Simulation summary

zinc-blende CdS [F-43m] (+0.75% shear strain between [110] and [001]) was studied in LDA (VWN), where its hole mass (harmonic mean over directions) equals 0.234 m_e. In the lab, unstrained CdS (P63mc) shows a hole mass of 0.8 m_e (300 K).
Ga3Y4BN8 [P3m1] was studied in r²SCAN, where its hole mass (harmonic mean over directions) equals 2.747 m_e.
Bi2Sb2Sc2Se9 [Cm, #8] was studied in r2SCAN+D3(BJ), where its hole mass (harmonic mean over directions) equals 0.361 m_e.
Within rev-vdW-DF2, Ge4SSe3 [Pm, #6] is found to have a hole mass (harmonic mean over directions) of 0.571 m_e.
Within AM05, strontium titanate [Amm2, #38] (same cell size and shape as BaTiO3) is found to have a hole mass (harmonic mean over directions) of 1.311 m_e.
Ga4Al3P2As5 [Imm2] was studied in LAK, where its hole mass (harmonic mean over directions) equals 0.247 m_e.
Cd7MgSeTe7 [Pmm2, #25] was studied in GGA-PBEsol, where its hole mass (harmonic mean over directions) equals 0.175 m_e.
Within GGA-PBEsol, strontium orthoplumbate [Cmce, #64] (remark: doubtful) is found to have a hole mass (harmonic mean over directions) of 0.755 m_e.
AgF6Ru [P-31c, #163] was studied in HSE (remark: doubtful), where its hole mass (harmonic mean over directions) equals 3.098 m_e.
MoO6Pb3 [C2/m, #12] (-2% equibiaxial strain in (001)) was studied in GGA-PBEsol, where its hole mass (harmonic mean over directions) equals 0.554 m_e, its median energy of the optical transitions equals 3.965 eV, its energy relative to the unstrained cell equals 4.717 meV/atom and its mean in-plane stress, positive in tension equals -2.432 GPa.
C5H5FIN [P21/m, #11] (at 4.5 GPa) was studied in HSE06+D3 (remark: doubtful), where its hole mass (harmonic mean over directions) equals 1.333 m_e.
Within DFT-LDA, C7H11NO4 [P21, #4] (at 1 GPa) is found to have a hole mass (harmonic mean over directions) of 3.191 m_e.
C2H10BN [P21/c, #14] (at 1.5 GPa) was studied in r2SCAN+rVV10 (remark: doubtful), where its hole mass (harmonic mean over directions) equals 2.710 m_e.
C18H14O2S2 [P-1, #2] was studied in rVV10 (remark: doubtful), where its hole mass (harmonic mean over directions) equals 1.488 m_e.
Within EV93, AgO3Te [P21/m, #11] (remark: doubtful) is found to have a hole mass (harmonic mean over directions) of 2.751 m_e.
Within r2SCAN+rVV10, C26H18Se2 [P-1] (at 2 GPa) (remark: doubtful) is found to have a hole mass (harmonic mean over directions) of 2.918 m_e.